DFT results

| crystal | space group | functional | remark | energy of mixing from Pb2FeTaO6 and Sn2FeTaO6 in the Fm-3m structure [meV/atom] |
|---|---|---|---|---|
| SnPbFeTaO₆ | No. 216 | PBE | not the ground state; doubtful: it includes the strain energy of another functional's geometry | 0.116 |